First-principles data

Cu(P(CH3)3)(acac) adsorbed on Al/Cu-terminated θ-CuAl2(101), acac: acetylacetonate / rev-vdW-DF2 (remark: some starts fell apart, so it may be short-lived) / shortest copper-copper bond from adsorbate to surface: 2.37 Å / nearest surface Al distance from adsorbate Cu: 2.63 Å / nearest surface Al distance from adsorbate O: 1.88 Å / longest C-C bond length in the adsorbate: 1.49 Å / maximum C–O bond distance in the adsorbate: 1.32 Å / length of the Cu–O bond in the adsorbed state: 2.17 Å